Calculated properties

Ta3Pt4 (space group I4/mmm), (110) surface, 9.5 Å film
functional: r²SCAN
surface energy: 2.01 J/m²

MgSc4Ag, (101) film, about 13 Å thick
functional: GGA-PBEsol
density of states within about 0.2 eV of the Fermi level: 1.750 states/eV per atom

V₁₅Ru (space group Pm-3m), neutral interstitial B, 32-atom cell
functional: r²SCAN
density of states within about 0.4 eV of the Fermi level: 1.228 states/eV per atom

CaTi₂N₃(010) surface (space group Immm), 6.2 Å film
functional: mBEEF
remark: doubtful: it includes the strain energy of another functional's geometry
surface energy: 1.20 J/m²

In₆CN₂ (space group P-1)
functional: HSE
theoretical band gap: 0.00 eV

Ag2InBSe4 (space group I-4)
functional: PET-OMat-S (machine-learned potential)
volume: 24.1 Å³ per atom

Rb₂TeCl₂Br₄ (space group I4/m), Al-for-Te substitution, 1 in 4
functional: DFT-LDA
remark: doubtful: it includes the strain energy of another functional's geometry
substitution energy: -2.83 eV

Ca₂Rh₆B(111) surface (space group Fm-3m), 18.7 Å film
functional: HSE
remark: doubtful: it includes the strain energy of another functional's geometry
surface energy: 1.55 J/m²

La₄GeSb (space group P2₁/m)
functional: MS-B86bl
remark: doubtful: it includes the strain energy of another functional's geometry
formation energy: -0.75 eV per atom

Ti₃SiO₈ (space group Pm), neutral O vacancy (site 4 of 8), 24-atom cell, from the pure elements
functional: r²SCAN
formation energy: 4.64 eV

ZrB₁₂(001) surface (space group Fm-3m), 11.0 Å film
functional: r2SCAN+SOC
work function: 5.31 eV

Ti₂N(11-20) surface (space group P-31m), 10.2 Å film
functional: HISS
work function: 3.03 eV

Zr₄GeC₂As, (11-20)-cut slab, about 8 Å thick
functional: r²SCAN
work function: 3.48 eV

Sn₃Ge₅Te₈ (space group Cm)
functional: MACE-MPA-0 (machine-learned potential)
remark: doubtful: it includes the strain energy of another functional's geometry
energy of mixing from SnTe and GeTe in the Pnma structure: 22.63 meV/atom

MgLu2Ge2 (space group P4/mbm), (100) surface, 14.1 Å film
functional: r2SCAN+SOC
work function: 3.23 eV

LuCuO₂(11-20) surface (space group R-3m), 6.8 Å film
functional: MS1
electron affinity: 1.99 eV

Y₂Ni₃ZnGe₄ (space group P-4m2)
functional: r²SCAN
density of states within about 0.4 eV of the Fermi level: 0.378 states/eV per atom

Mg₃Pd₁₂Ga (space group P4/mmm), neutral interstitial N, 32-atom cell, from the pure elements
functional: GGA-PBEsol
formation energy: 1.20 eV

LiCu₂AgZrSe₄ (space group P-42m)
functional: DFT-LDA
theoretical band gap: 1.13 eV

YCo₂BGe, (100)-cut slab, about 7 Å thick (on the ordered crystal's own axes), with Cu for the outermost Co
functional: HSE12
work function: 3.36 eV

ZrVO4 (space group P2/c)
functional: PBEsol+U
largest spin moment on one atom: 0.990 μB

TiAu₄ (space group C2/m), In-for-Au substitution, 1 in 24
functional: GGA-PBEsol
remark: doubtful: the average over energy may be far from the value at the Fermi level itself, and can even change the other way
density of states within about 0.4 eV of the Fermi level: 0.759 states/eV per atom

SrSnGeO₅ (space group C2/c), Sb-for-Sn substitution, 1 in 4
functional: r2SCAN-L
remark: doubtful: it includes the strain energy of another functional's geometry
substitution energy: 2.03 eV

Sc₃CF₃ (space group R-3), atomically thin sheet, 2 layers
functional: r2SCAN+D3(BJ)-ATM
work function: 3.23 eV